First-principles data

| Crystal | Method | Remark | Energy barrier for migration along [001] of the pair formed by Zn on an Ir site and an Ir vacancy [eV] | Energy barrier for migration along [1-20] of the pair formed by Zn on an Ir site and an Ir vacancy [eV] | Zn interstitial(cy) migration barrier along [001] [eV] | Zn interstitial(cy) migration barrier along [1-20] [eV] |
|---|---|---|---|---|---|---|
| GB diffusion of Zn in the Σ5 (210)[001] symmetric tilt GB of fcc Ir | r²SCAN | this method missed its lab check | 1.53 | 1.85 | 1.56 | 2.26 |